Computed values

Compound	Symmetry	System	Functional	Remark	Result
Ru4Co	-	slab model of the (0001) surface, approx. thickness: 11 Å, orientation: {111} (parent cubic basis), substitution: Ir for outermost Ru	r²SCAN	-	density of states within about 0.2 eV of the Fermi level 1.049 states/eV per atom; spin polarisation near the Fermi level -0.07 %; largest spin moment on one atom 1.899 μB
Sc4AsS3	I4/mmm	(100) surface, 7.8 Å film	r2SCAN+D3(BJ)-ATM	doubtful	density of states within about 0.2 eV of the Fermi level 0.477 states/eV per atom